PtSSe on PtTe2 was studied in HSE06 with r²SCAN's spin-orbit shift, where its calculated band gap of PtTe2 equals 0.646 eV and its calculated band gap of PtSSe equals 2.111 eV.